Computed values

With HSE06, we obtain for MgP4 in P21/c a theoretical band gap E<sub>g</sub> of 1.7 eV.

Calculations on Ca8NiP in R3m with r²SCAN yield a volume per atom of 36 Å3/atom.

With r²SCAN+U, we obtain for FeVReO7 in #146 a D<sub>calc</sub> of 3.64 g/cm3.

Calculations on PdK<sub>2</sub>I<sub>2</sub>Br<sub>4</sub> in #8 with r²SCAN yield a theoretical lowest direct bandgap of 0.91 eV.